Calculations on Bi3 Ga5 O12 [R3c] with r2SCAN+rVV10 yield a net magnetic moment μ of 0.00 μB/atom.

With r2SCAN+U, we obtain for Ni1 O8 Re2 [P-3m1] (remark: the magnetic order is undecided) a net magnetic moment μ of 0.18 μB/atom.

With r2SCAN+rVV10, we obtain for Ca2 Cd1 O3 [P-3m1] a net magnetic moment μ of 0.00 μB/atom.

Calculations on Ba6 O14 Ru3 [P3] with DFT-r2SCAN yield a net magnetic moment μ of 0.00 μB/atom.

Calculations on Mg3Ni2 [P4132] with DFT-r2SCAN yield a net magnetic moment μ of 0.00 μB/atom.

Calculations on As4 Ga1 In3 Te4 Zn4 [Cm] with r2SCAN+rVV10 yield a net magnetic moment μ of 0.00 μB/atom.

With r2SCAN+rVV10, we obtain for In5 Mg1 Sc4 Te10 [C2/m] a net magnetic moment μ of 0.00 μB/atom.

Calculations on Ca4 In2 Te5 [P-3m1] with DFT-r2SCAN yield a net magnetic moment μ of 0.00 μB/atom.

Calculations on C8 Mo2 N7 Pt1 Ta8 W6 [P-6m2] with DFT-r2SCAN yield a net magnetic moment μ of 0.00 μB/atom.

With r2SCAN+rVV10, we obtain for H12 N6 O21 [C2] a net magnetic moment μ of 0.00 μB/atom.

Calculations on KRh5P3 [P4/nmm] with DFT-r2SCAN yield a net magnetic moment μ of 0.00 μB/atom.

Calculations on Ru4ZnGa2Sn [P4/mmm] with r2SCAN+rVV10 (remark: the magnetic order is undecided) yield a net magnetic moment μ of 0.11 μB/atom.

With r2SCAN+rVV10, we obtain for I4 K1 Tl1 [I4mm] a net magnetic moment μ of 0.00 μB/atom.

With DFT-PBEsol, we obtain for Cr2B [I4/mcm] a net magnetic moment μ of 0.00 μB/atom.

With DFT-r2SCAN, we obtain for Al3 F24 Gd1 In12 [Fmmm] (remark: the magnetic order is undecided) a net magnetic moment μ of 0.17 μB/atom.

With HSEsol, we obtain for La3ThW6O24 [P1] a net magnetic moment μ of 0.00 μB/atom.

Calculations on O6 Sc1 Y3 [R-3] with DFT-r2SCAN yield a net magnetic moment μ of 0.00 μB/atom.

Calculations on Ru3 Sc4 Sn1 [P4/mmm] with DFT-PBEsol yield a net magnetic moment μ of 0.00 μB/atom.

Calculations on C1 W2 [P4/nmm] with vdW-DF-cx yield a net magnetic moment μ of 0.00 μB/atom.

With r2SCAN+rVV10, we obtain for Ag2 Cs2 Te4 Ti1 [P42/mcm] a net magnetic moment μ of 0.00 μB/atom.

With r2SCANh, we obtain for Sr16Sn7PoO32 [P2/m] a net magnetic moment μ of 0.00 μB/atom.

With r2SCANh, we obtain for Ag16 Au1 O48 Ta15 [R-3] a net magnetic moment μ of 0.00 μB/atom.

Calculations on Ba12 Mo2 O36 Zr9 [R-3m] with DFT-r2SCAN yield a net magnetic moment μ of 0.00 μB/atom.

Calculations on Cu2 Mg1 S4 Si1 [I-4] with DFT-HSE06 yield a net magnetic moment μ of 0.00 μB/atom.